At the harmonic transition-state theory on r²SCAN+rVV10//rev-vdW-DF2 level, the reaction Ru(CH2CHCH2)* → Ru* + CH2CHCH2* on Ru(0001) (remark: the same calculation in rev-vdW-DF2 missed its lab check on barriers) shows a log10 of the forward rate constant in s⁻¹ (200 °C) of 8.7, a log10 of the forward rate constant in s⁻¹ (300 °C) of 9.2, a log10 of the forward rate constant in s⁻¹ (400 °C) of 9.5 and a log10 of the backward rate constant in s⁻¹ (300 °C, per site at unit coverages) of 8.0.